First-principles data

GGA-PBEsol gives Ti4NbRu5 [P4/m] an electronic DOS in a window of about ±0.4 eV centered on the Fermi energy of 0.434 states/eV per atom. LDA gives a LT-TiPtGe(110) slab (10.5-Å-thick slab) (remark: doubtful: it includes the strain energy of another functional's geometry) a surface energy of 2.27 J/m^2.